Q: What does DFT (r2SCAN) give for BeZnSn2As4 [I-4]?
A: The maximum directional lattice thermal conductivity at 300 K from the Boltzmann transport equation with r2SCAN is 19.27 W m⁻¹ K⁻¹.

Task: estimate the DFT (r2SCAN) result for chalcopyrite ZnSiAs2 [I-42d].
Answer: maximum directional lattice thermal conductivity at 300 K from the Boltzmann transport equation with r2SCAN 22.53 W m⁻¹ K⁻¹

Task: estimate the DFT (r2SCAN) result for Cu3PSe2S2 [Pmn21].
Answer: maximum directional lattice thermal conductivity at 300 K from the Boltzmann transport equation with r2SCAN 3.01 W m⁻¹ K⁻¹

Q: What does DFT (r2SCAN) give for AgMg2InS4 [Cm]?
A: The maximum directional lattice thermal conductivity at 300 K from the Boltzmann transport equation with r2SCAN is 2.55 W m⁻¹ K⁻¹.

Q: What does DFT (r2SCAN) give for KPb [I41/acd]?
A: The maximum directional lattice thermal conductivity at 300 K from the Boltzmann transport equation with r2SCAN is 0.34 W m⁻¹ K⁻¹.

Q: What does DFT (r2SCAN) give for zinc-blende InP [F-43m]?
A: The maximum directional lattice thermal conductivity at 300 K from the Boltzmann transport equation with r2SCAN is 74.32 W m⁻¹ K⁻¹.

Q: What does r2SCAN+rVV10 give for AgMg2InSe4 [Pmn21] (temperature: 300)?
A: The maximum directional lattice thermal conductivity at 300 K from the Boltzmann transport equation with r2SCAN is 1.94 W m⁻¹ K⁻¹, the r2SCAN-BTE orientationally averaged lattice thermal conductivity at 300 K in the isotopically pure limit is 1.74 W m⁻¹ K⁻¹, the 4ph scattering rate Γ_4ph normalised by the total rate for heat-carrying modes at 300 K (BTE with r2SCAN force constants) is 26.0 %, the phonon mean free path at 50% cumulative lattice thermal conductivity at 300 K (BTE, r2SCAN) is 55.2 nm, the lattice contribution to the thermal conductivity along a at 300 K (Boltzmann transport, r2SCAN functional) is 1.75 W m⁻¹ K⁻¹ and the r2SCAN lattice thermal conductivity κL in the b direction at 300 K from the phonon Boltzmann equation is 1.48 W m⁻¹ K⁻¹.

Task: estimate the DFT (r2SCAN) result for MgBeSi2As4 [I-4].
Answer: maximum directional lattice thermal conductivity at 300 K from the Boltzmann transport equation with r2SCAN 30.67 W m⁻¹ K⁻¹

Task: estimate the r2SCAN+rVV10 result for CdGaPS [R3m].
Answer: maximum directional lattice thermal conductivity at 300 K from the Boltzmann transport equation with r2SCAN 20.85 W m⁻¹ K⁻¹

Task: estimate the DFT (r2SCAN) result for Mg2Si2AsP3 [C2] (temperature: 300).
Answer: maximum directional lattice thermal conductivity at 300 K from the Boltzmann transport equation with r2SCAN 21.62 W m⁻¹ K⁻¹, r2SCAN-BTE orientationally averaged lattice thermal conductivity at 300 K in the isotopically pure limit 19.95 W m⁻¹ K⁻¹, 4ph scattering rate Γ_4ph normalised by the total rate for heat-carrying modes at 300 K (BTE with r2SCAN force constants) 6.3 %, phonon mean free path at 50% cumulative lattice thermal conductivity at 300 K (BTE, r2SCAN) 184.2 nm, lattice contribution to the thermal conductivity along a at 300 K (Boltzmann transport, r2SCAN functional) 18.99 W m⁻¹ K⁻¹ and r2SCAN lattice thermal conductivity κL in the b direction at 300 K from the phonon Boltzmann equation 18.44 W m⁻¹ K⁻¹

Task: estimate the DFT (r2SCAN) result for AgCd2AlSe4 [I-42m].
Answer: maximum directional lattice thermal conductivity at 300 K from the Boltzmann transport equation with r2SCAN 1.95 W m⁻¹ K⁻¹

Task: estimate the r2SCAN+rVV10 result for AgGa3As2Se2 [P-4m2].
Answer: maximum directional lattice thermal conductivity at 300 K from the Boltzmann transport equation with r2SCAN 2.81 W m⁻¹ K⁻¹

Q: What does r2SCAN+rVV10 give for MgGeAs2 [I-42d]?
A: The maximum directional lattice thermal conductivity at 300 K from the Boltzmann transport equation with r2SCAN is 15.96 W m⁻¹ K⁻¹.

Q: What does r2SCAN+rVV10 give for chalcopyrite ZnSnP2 [I-42d]?
A: The maximum directional lattice thermal conductivity at 300 K from the Boltzmann transport equation with r2SCAN is 41.42 W m⁻¹ K⁻¹.

Task: estimate the r2SCAN+rVV10 result for CdSb2 [I4122].
Answer: maximum directional lattice thermal conductivity at 300 K from the Boltzmann transport equation with r2SCAN 2.53 W m⁻¹ K⁻¹

Task: estimate the DFT (r2SCAN) result for Mg3SeS2 [Cc].
Answer: maximum directional lattice thermal conductivity at 300 K from the Boltzmann transport equation with r2SCAN 14.75 W m⁻¹ K⁻¹ and r2SCAN gain in phonon thermal conductivity at 300 K with all elements monoisotopic 4.8 %